Computed values

Sm-doped antipolar orthorhombic Pbca HfO2 with 6.25% Sm on the cation sites and 1.56% charge-compensating O vacancies on the O sites (unstressed, disorder represented by a single Hf30Sm2O63 quasirandom cell) was studied in DFT (LDA) (remark: not checked against measurements), where its shortest lattice parameter of the pseudocubic cell equals 4.988 angstrom, its intermediate edge length of the pseudocubic cell equals 5.032 angstrom and its longest edge of the pseudocubic cell equals 5.196 angstrom.
non-polar orthorhombic (Pbcn) Hf0.5Zr0.5O2 with W on 6.25% of the cation sites and charge-compensating vacancies on 3.12% of the cation sites (unstressed, disorder represented by a single Zr15Hf14W2O64 quasirandom cell) was studied in DFT-PBEsol (remark: not checked against measurements), where its shortest lattice parameter of the pseudocubic cell equals 4.971 angstrom, its intermediate edge length of the pseudocubic cell equals 5.149 angstrom and its longest edge of the pseudocubic cell equals 5.574 angstrom.
Sc-doped antipolar orthorhombic Pbca ZrO2 with 18.8% Sc on the cation sites and 4.69% charge-compensating O vacancies on the O sites (unstressed, disorder represented by a single Zr26Sc6O61 quasirandom cell) was studied in DFT (LDA) (remark: not checked against measurements), where its shortest lattice parameter of the pseudocubic cell equals 5.014 angstrom, its intermediate edge length of the pseudocubic cell equals 5.044 angstrom and its longest edge of the pseudocubic cell equals 5.119 angstrom.
dual cation-doped m-Hf0.5Zr0.5O2 (P21/c) with Al on 6.25% and Ce on 3.12% of cation sites and charge-compensating vacancies on 1.56% of O sites (unstressed, disorder represented by a single Zr15Hf14Al2CeO63 quasirandom cell) was studied in DFT-PBEsol (remark: not checked against measurements), where its shortest lattice parameter of the pseudocubic cell equals 5.114 angstrom, its intermediate edge length of the pseudocubic cell equals 5.170 angstrom and its longest edge of the pseudocubic cell equals 5.273 angstrom.